Crystal, Symmetry, System, Method, Remark, Result
InWN3, Pmc21, "+3% biaxial strain in the (001) plane, other dimensions held", AK13, -, median energy of the optical transitions 4.068 eV
K2N2F, C2/m, -, r2SCAN+rVV10, -, density of states within about 0.2 eV of the Fermi level 0.440 states/eV per atom
ZnCd₂Mg₂Te₅, R3m, -, r²SCAN, -, volume 26.6 Å³/atom
Nb3Ru, Cmcm, +2% biaxial strain in the (001) plane, OFR2, -, calculated band gap 0.00 eV
Zn₂PdY₃, P4/mmm, -, HSE06, doubtful: it includes the strain energy of another functional's geometry, formation energy -0.62 eV/atom
Sn₂Ta₂La, I4/mmm, -, HSE06, -, density of states within about 0.2 eV of the Fermi level 0.266 states/eV per atom
AlZr₄, I4/mmm, -, r²SCAN, -, volume 21.8 Å³/atom
MnCuBaTe₃, P2₁/m, -, vdW-DF, -, calculated band gap 0.00 eV
LaOs2Cd2C, P4/mmm, -, LDA, without LO-TO splitting, highest zone-center phonon frequency 478 cm-1
LaZnAl2Ga, I4mm, -, optB86b-vdW, doubtful: it includes the strain energy of another functional's geometry, formation energy -0.52 eV/atom
C₂₈H₃₀O₂S₂, P-1, P = 3 GPa, DD-PBE0, -, calculated smallest direct gap 2.090 eV
LaYAgAl, P4mm, -, AM05, doubtful: it includes the strain energy of another functional's geometry, formation energy -0.33 eV/atom